DFT results

Calculations on HfMo$_{2}$N$_{4}$Nb in #10 (on the lattice of HfZrMo2N4) with PBEsol yield a ⟨d$_{NN}$⟩ of 2.210 Å and a mean bond length between the Nb site and its 6 nearest neighbours of 2.233 Å.
With HSE06, we obtain for TiPdGe in P-6m2 (remark: doubtful: it includes the strain energy of another functional's geometry) an enthalpy of formation of -0.75 eV/atom.
Calculations on HgPb$_{3}$Se$_{3}$Te in #160 (at 2 GPa) with B1WC yield a V/N of 25.8 Å³ per atom.
Calculations on Lu$_{6}$O$_{12}$Te in #148 (on the lattice of Y6TeO12) with r2SCAN yield a theoretical smallest direct gap of 3.225 eV.